Calculated properties

According to DFT-HSE06, Ca$_2$Ag$_3$TaO$_6$ (C2/m) has an electronic dielectric constant of 4.37, a refractive index (RI) of 2.09, a birefringence δ of 0.035, a sub-gap reflectivity R of 0.125 and an electronic polarizability volume of 23.2 Å³ per formula unit.